Simulation summary

Q: What does rev-vdW-DF2//r2SCAN+rVV10 give for the reaction N-AlMe2* + NH3 → N-AlMe(NH2)* + CH4 (co-reactant's ligand exchange; following N-H* + AlMe3 → N-AlMe2* + CH4; the grafted Al is bonded to one N and two NH2 of the surface) on (0001) surface of β-Si3N4 covered by 6.0 NH2 and 6.0 NH per nm² (cell cross-section 1.50 nm² parallel to the surface) (remark: not checked against measurements)?
A: The adsorption energy before reaction (negative if bound) is -0.37 eV, the ΔE_rxn from the separated reactants to the separated products is -0.86 eV, the energy of the separated products relative to the separated reactants, at the best site found is -1.23 eV, the product-complex energy relative to the separated reactants (products adsorbed, not yet desorbed) is -1.00 eV and the desorption energy E_des (gaseous product) is 0.13 eV.

Q: What does r2SCAN give for a Ga atom (bonded to 4 O; 3.21 Å from the defect) at an O vacancy holding one H (charge +1; as H on metal; the missing O was bonded to 1 Ga and 3 Zn; nearest metals Zn at 1.7 Å, Zn at 1.8 Å, Zn at 2.6 Å, Ga at 3.2 Å and Ga at 3.2 Å) in amorphous gallium-zinc oxide (1:1 Ga:Zn) (remark: such values missed their lab check; a learned potential made the glass; includes a lasting rearrangement of the glass)?
A: The ⁷¹Ga quadrupolar coupling constant C_Q is 19.4 MHz and the quadrupole asymmetry parameter η is 0.50.

Q: What does rev-vdW-DF2 give for SiBrCl adsorbed on Si-terminated ZrSi2(021) (axes c < a < b) (remark: some starts fell apart, so it may be short-lived)?
A: The shortest Si-Si bond length at the adsorbate/surface interface is 2.40 Å, the nearest-neighbour Si_ads–Zr_surf distance is 3.29 Å, the adsorbate Cl–Si bond length is 2.10 Å and the adsorbate Si–Br bond length is 2.29 Å.

Q: What does HSE06 ΔSCF on r2SCAN+rVV10 geometries give for a surface O atom (bonded to 2 Hf, and to Si of the adsorbate; 0.1 Å above the adsorbate-free surface's top heavy atom) beside the adsorbed product of the step SiMe3(NMe2) → SiMe3* + NMe2* on clean monoclinic HfO2(-111) surface (θ = 0.76 nm⁻²) (remark: its lab check passed, but had no case like this; the product may have lower forms)?
A: The O 1s XPS binding energy referred to the vacuum level of the surface before adsorption and calibrated to a single measured peak is 536.13 eV and the O 1s core-level shift with respect to the substrate line is 0.65 eV.

Q: What does LAK on r2SCAN geometries give for an O atom (bonded to 3 In; 3.39 Å from the defect) at an O vacancy (charge 0; the missing O was bonded to 3 In; nearest metals In at 1.8 Å, In at 1.9 Å, In at 2.3 Å, Ga at 3.2 Å and Zn at 3.6 Å) in low-density non-crystalline InGaZnO4 (mass density 4.75 g/cm³) (remark: such values missed their lab check; a learned potential made the glass)?
A: The ¹⁷O QCC (C_Q) is 5.00 MHz.

Q: What does r2SCAN give for an O atom (bonded to 1 Ti at 1.90 Å and 2 Hf at 1.98 to 2.38 Å; 3.0 Å from the defect's centre; 2.3 Å into the amorphous HfO2 from the electrode's outer plane) at interstitial Cl (2.3 Å into the amorphous HfO2 from the electrode's outer plane) in a stack of amorphous HfO2 sandwiched between TiN(001) electrodes with 5.2 additional O atoms/nm² (remark: one small model of the interface; the stack has a lower, rebuilt form; includes a wider rearrangement of the stack)?
A: The oxygen net charge from Bader partitioning of the ground-state density is -1.22 e and the electron gain on the core-hole atom in bands within about 1 eV of the Fermi level is 0.00.

Q: What does r2SCAN-D4//ωB97X-D3(BJ) give for the post-reactive complex in the gas-phase reaction of Ni(CH2CHCH2)2 with HCl to give Ni(CH2CHCH2)Cl and CH3CHCH2 (S = 0) (remark: not checked against measurements)?
A: The enthalpy relative to the separated reactants at 298 K is -112.8 kJ/mol.

Q: What does r2SCAN+rVV10 give for the etch step H(g) → H (on the site's own Si), with the surface's Ge-Si parted (the first reaction of H• near the Si-Ge dimer bond of (*Ge)2(*GeF)SiF) on Si0.5Ge0.5(100)(2×1) with one F per dimer atom (bonded neighbors of one Si in the initial state: F (1.59 Å), Ge (2.38 Å), Ge (2.39 Å), Ge (2.46 Å), lateral cell area 1.22 nm²) (remark: this method missed its lab check on barriers; another bond may react more easily; no saddle was found; one random arrangement of the alloy; semilocal DFT tends to lower or remove radicals' barriers)?
A: The transition-state energy relative to the initial state of the path is 0.00 eV.